Computed values

r²SCAN+rVV10 run on K2Na2SiSe4 (P-4) finished: total magnetic moment per atom = 0.0 Bohr magnetons per atom
r²SCAN+rVV10 run on KTcCl3 (C2/c) finished: total magnetic moment per atom = 0.0 Bohr magnetons per atom
r²SCAN+rVV10 run on La2LiN4Sb (#82) finished: atomic volume = 15 Å³ per atom
r²SCAN+U run on CrF6K2Zn (#123) finished: total magnetic moment per atom = 0.0 Bohr magnetons per atom
DFT-r2SCAN run on BC3La3 (#123) finished: atomic volume = 19 Å³ per atom
DFT-HSE06 run on Ca2O4Zr (#55) finished: calculated band gap = 5.5 eV
DFT-r2SCAN run on Ag2CuF4 (Cmce) finished: ΔH_f = -1.4 eV/atom
DFT-HSE06 run on ordered MoTe1.25Se0.75 (#156) finished: calculated direct gap E_g^dir = 0.35 eV